bare Ru(0001), Ti atom (in Cl2Ti; bonded to 2 Cl, and to 4 Ru of the surface) of the adsorbed product of the step TiCl3* → TiCl2* + Cl* (earlier: TiCl4 dissociates at its bond to Cl), coverage 0.99 per nm² by PBEsol ΔSCF on r2SCAN+rVV10 geometries (remark: its lab check passed, but had no case like this; its calibration, in a metal, may not carry over; the product may have lower forms; less sure for a transition metal in a compound) → BE(Ti 2p3/2) relative to the Fermi edge with single-line experimental calibration 454.23 eV
bare W(110) surface, F atom (in F5W; bonded to W) of the adsorbed product of the step WF6 → WF5* + F*, surface concentration Γ = 0.88 nm⁻² by PBEsol ΔSCF on r2SCAN+rVV10 geometries (remark: not checked against measurements; the product may have lower forms) → F 1s XPS chemical shift referenced to F bonded to W in the free WF6 molecule after addition of the adsorbate-free surface's work function -5.20 eV
gas-phase reaction GaCpCl2 → GaCl2 + Cp by a collision-limit estimate on r2SCAN-D4//PBE0-D3(BJ) (remark: not checked against measurements) → log10 of the upper limit to the high-pressure-limit rate constant (s⁻¹) at 200 °C -7.4, log10 of the upper limit to the high-pressure-limit rate constant (s⁻¹) at 300 °C -2.6, log10 of the upper limit to the high-pressure-limit rate constant (s⁻¹) at 400 °C 0.7
alpha-Al2O3, defect pair of C incorporated on the Al sublattice and C incorporated on the Al sublattice (CAl–CAl), defect charge of -2 by r2SCAN (remark: such values missed their lab check) → initial-state contribution to the O 1s XPS binding-energy shift from the pristine crystal, averaged over 2 atoms 1.7 Å from the defect centre 0.21 eV, initial-state contribution to the O 1s XPS binding-energy shift from the pristine crystal, averaged over 2 atoms 1.9 Å from the defect centre 1.28 eV, initial-state contribution to the O 1s XPS binding-energy shift from the pristine crystal, averaged over 2 atoms 2.7 Å from the defect centre -2.26 eV, initial-state contribution to the O 1s XPS binding-energy shift from the pristine crystal, averaged over 2 atoms 3.0 Å from the defect centre -1.65 eV, initial-state contribution to the O 1s XPS binding-energy shift from the pristine crystal, averaged over 2 atoms 3.2 Å from the defect centre -2.04 eV
Si30C10O55H30 model of organosilicate glass (SiCOH) with a methyl-to-silicon ratio of 1:3, one H2 molecule, deepest energy well in a single cell, centered 3.01 Å from the closest atom of the undisturbed matrix, with a closest contact of 2.67 Å between H and O by PBE0-D3(BJ) on r2SCAN+rVV10 geometries (remark: not checked against measurements; the glass is a bond-switching model) → solution energy (relative to the free gas, negative if bound) -0.13 eV
clean Si0.25Ge0.75(001)-2×1, band of the antisymmetric Ge-H stretch of GeH3 bonded to Si (one mode per cell) at the reacting site after the step GeH4(g) → GeH3* + H* (at the two atoms of one dimer (bare Si and bare Si)), cell area 2.5 nm² by r2SCAN+rVV10 (remark: not checked against measurements; this method's intensities are noisy on Si and Ge, and weak ones by twofold or more; the product may have lower forms) → per-cell infrared absorption intensity for light polarized normal to the surface 0.1 km/mol
bare Mo(110), full inhibitor layer of 2,2,6,6-tetramethyl-3,5-heptanedione (enol) (bound by Hthd → C11H19O2* + ½ H2), 1.54 nm² cell, 1.3 molecules per nm² by r2SCAN+rVV10 (remark: this method missed its lab check on layers' densities and losses) → total reaction energy of the layer divided by its number of molecules -3.82 eV, ΔE_rxn for re-adsorbing the most weakly bound molecule -3.82 eV
gaseous WCl4(NHMe), name: tetrachloro(methylamido)tungsten by ωB97M-V//ωB97X-D3(BJ) (remark: not checked against measurements) → first adiabatic ionization energy 8.35 eV
β-Si3N4 (0001) with surface densities of 6.0 nm⁻² for NH2 and 6.0 nm⁻² for NH, surface N atom (bonded to 2 H and 2 Si; donating 2 H bonds to N; 1.4 Å below the adsorbate-free surface's top heavy atom) beside the adsorbed product of the step N-H* + MoCl5 → N-MoCl4* + HCl, surface concentration Γ = 0.67 nm⁻² by r2SCAN on r2SCAN+rVV10 geometries (remark: the product may have lower forms) → Bader charge on N in the ground state -1.81 e, Bader atomic charge q(N) in the core-hole final state, hole charge counted -1.56 e
diamond cubic Si, defect pair of a B substitutional and a C interstitial defect (B_Si–C_i), charge 0, spin 1/2, about C2v symmetry, nucleus: Si with 1 B at 2.04 Å and 3 Si at 2.34 to 2.39 Å, 2.97 Å from the atom with the most spin, mean of 2 alike by HSE06 (remark: the isotropic part lacks core polarization) → weakest principal silicon-29 hyperfine coupling -115 MHz, ²⁹Si A-tensor principal component of second-largest magnitude -116 MHz, largest-magnitude principal value of the ²⁹Si hyperfine tensor -140 MHz
SiH4 adsorbed on clean tetragonal W2N(001) (β-Mo2N type), coverage 0.68 per nm², reacted: split into SiH (on W) and 3 × H (on W), 3 Si-H bonds opened by rev-vdW-DF2 (remark: the same calculation in r2SCAN+rVV10 missed its lab check; the surface is metastable, as it has a lower form) → reactive adsorption energy from the gas (negative if exothermic) -3.53 eV
NiSi2, B step (close-packed, with a triangular microfacet) on the (111) surface, fluorite structure, unreconstructed, terrace ending in a whole Si-Ni-Si layer, one layer high, from the vicinal (553) surface with terraces 14.3 Å wide, third lowest-energy edge termination in PBEsol at midway chemical potentials, whose least coordinated atom is Si with 4 neighbours, with 1 more Si atom per period than the crystal and its terraces would have by RPBE on rescaled PBEsol geometries (remark: rough, as it depends on the slab's thickness; such dipoles came out smaller than the few measured ones) → step-edge dipole p_step per unit cell along the step (positive if the work function drops) -0.316 D
bulk solid phase of LiF (Fm-3m), etch reaction LiF(s) + H(Me2amd)(g) → Li(Me2amd)(g) + HF(g) (Me2amd = N,N'-dimethylacetamidinate) by rev-vdW-DF2//r2SCAN+rVV10 (remark: only r2SCAN+rVV10 has a lab check's verdict) → energy of the overall reaction per atom removed 3.20 eV
gas-phase H2O activation by W(CO)5 through oxidative addition to yield WH(OH)(CO)5 by ωB97X-D3(BJ) → entropy of activation at 298 K with respect to the free reactants (singlet channel, 1 bar standard state) -131.9 J/(mol K), zero-point energy of the singlet transition state relative to the separated reactants -6.1 kJ/mol
Si-terminated PtSi(011) with adsorbed cyclo[CH2CH2CH2CHCH2CH2CHCH] (axes b < a < c) by optB88-vdW//rev-vdW-DF2 (remark: the same calculation in rev-vdW-DF2 missed its lab check) → energy of formation from CH4(g) and H2(g) 5.38 eV
4H-SiC (P63mc), Cl on C's site, 4H polytype, charge 0, spin 1/2, on the hexagonal site of C, about Cs symmetry, nucleus: Si with 3 C at 1.83 Å, 1 Cl at 2.51 Å and 3 Si at 2.63 to 2.64 Å, with the most spin by PBEsol on HSE06 geometries → Voronoi atomic spin population ρ 0.280 electrons